First-principles data

Formula & Case & Functional & Remark & Result \\
\hline
Si(111), with one Cl on each top Si atom & etch step H(g) → H (on the site's own Si), with the surface's Si-Si (the named bond) parted (the first reaction of H• near the Si-Si back bond of (*Si)2SiCl2; once the site has reacted with 1 Cl2), 1.15 nm² cell & HSE06-D3(BJ)//r2SCAN+rVV10 & not checked against measurements; an adsorbed atom starts beneath the surface; includes the strain of a crowded layer & adsorption energy before reaction (negative if bound) -0.02 eV \\
alpha-cristobalite SiO2 (101) surface, single silanol coverage 4.9 /nm² & reaction Y-O-H* + HfCl4 → Y-O-HfCl3* + HCl (next cycle's ligand exchange; following O-H* + YCp3 → O-Y(C5H5)2* + CpH and then O-Y(C5H5)2* + H2O → O-Y(C5H5)(OH)* + CpH and then O-Y(C5H5)(OH)* + H2O → O-Y(OH)2* + CpH; the grafted Y is bonded to three O and one OH of the surface), 1.63 nm² cell & rev-vdW-DF2//r2SCAN+rVV10 & not checked against measurements; a surface group had already gained or lost an atom, unlike in the equation; the starting fragment isn't quite the equation's & adsorption energy before reaction (negative if bound) -2.24 eV; ΔE_rxn from the separated reactants to the separated products -0.52 eV; energy of reaction from isolated reactants to isolated products, at the best site identified -0.67 eV; ΔE_rxn from the separated reactants to the adsorbed products, prior to desorption -1.12 eV; E_des of the gaseous product 0.60 eV \\